LDA predicts that orthorhombic Sc4Se3SCl4 in Fmm2, orthorhombic (biaxial ε_∥ = -1%, (001) plane) has an energy relative to the unstrained cell of 2.120 meV/atom and a mean in-plane stress, positive in tension of -1.528 GPa.
MACE-MPA-0 (machine-learned potential) gives MgCdZnS3 in P3m1 (-3.6% biaxial strain in the (0001) plane, other dimensions held) an energy relative to the unstrained cell of 26.75 meV/atom and a mean in-plane stress, positive in tension of -5.554 GPa.
PET-OMAD-S (machine-learned potential) gives infinite-layer SrCuO2 in P4/mmm (+4.5% shear strain between [110] and [001]) an energy relative to the unstrained cell of 3.958 meV/atom and a shear stress of 2.225 GPa.
PET-MAD-S 1.6 (machine-learned potential) gives hexagonal Cu3Sn in P63/mmc, hexagonal ((11-20) in-plane biaxial strain of +3%, no out-of-plane cell relaxation) an energy relative to the unstrained cell of 17.78 meV/atom and a mean in-plane stress, positive in tension of 6.288 GPa.
PET-OMat-S (machine-learned potential) predicts that InGaB2N4 in I-42m (-1.6% uniaxial strain along [001]) has an energy relative to the unstrained cell of 2.557 meV/atom and a uniaxial stress, positive in tension of -5.189 GPa.
PBEsol gives rhombohedral Ca2AgO6I in R3, rhombohedral (+4.5% [1-100] uniaxial strain, lateral dimensions fixed) an energy relative to the unstrained cell of 13.81 meV/atom and a uniaxial stress, positive in tension of 6.670 GPa.
PBEsol predicts that Ag3As11 in Cm (-2% biaxial strain in the (001) plane) has an energy relative to the unstrained cell of 4.373 meV/atom.
PET-MAD-S 1.6 (machine-learned potential) predicts that FrCs4HBr4 in I4/m (+3% uniaxial strain along [100]) has an energy relative to the unstrained cell of 2.183 meV/atom and a uniaxial stress, positive in tension of 0.453 GPa.
MACE-MPA-0+D3(BJ) (machine-learned potential) gives bismuthinite (bismuth(III) sulfide) (biaxial ε_∥ = -0.75%, (100) plane) an energy relative to the unstrained cell of 0.761 meV/atom and a mean in-plane stress, positive in tension of -0.675 GPa.
PBEsol predicts that Pb4CdSTe4 in R3m (+2.4% shear strain between [11-20] and [1-100]) has an energy relative to the unstrained cell of 1.120 meV/atom and a shear stress of 0.494 GPa.
PBEsol gives monoclinic Rb2YScSe4 in P2/m, monoclinic (+2.4% [001] uniaxial strain, lateral dimensions fixed) an energy relative to the unstrained cell of 3.669 meV/atom and a uniaxial stress, positive in tension of 1.691 GPa.
MACE-MPA-0+D3(BJ) (machine-learned potential) predicts that monoclinic As2Se3 in P21/c (-2% uniaxial strain along [001]) (remark: doubtful: it relaxed to a cell whose proportions differ from the given one's by over 8%) has an energy relative to the unstrained cell of 2.098 meV/atom and a uniaxial stress, positive in tension of -1.291 GPa.